Within r2SCAN, RbLiCdO2 in C2/m, #12 is found to have a shear modulus μ of 14 GPa and a Young's modulus E of 38 GPa.
Nb5W2 in R-3m, #166 was studied in r2SCAN, where its shear modulus μ equals 45 GPa and its Young's modulus E equals 127 GPa.
Within r2SCAN+rVV10, Cd31Be8RuTe40 in P1 is found to have a shear modulus μ of 17 GPa and a Young's modulus E of 46 GPa.
Within r2SCAN+U, CsFeO2 in Fd-3m is found to have a shear modulus μ of 22 GPa and a Young's modulus E of 61 GPa.
Within r2SCAN+rVV10, hexagonal elpasolite Cs2NaGaF6 is found to have a shear modulus μ of 22 GPa and a Young's modulus E of 56 GPa.
Nb3MnFe8 in R3m, #160 was studied in r2SCAN, where its shear modulus μ equals 98 GPa and its Young's modulus E equals 246 GPa.
HgZn3Te4 in Pmn21 was studied in r2SCAN, where its shear modulus μ equals 21 GPa and its Young's modulus E equals 56 GPa.
Within r2SCAN, LiAg40Au15 in P1, #1 is found to have a shear modulus μ of 30 GPa and a Young's modulus E of 82 GPa.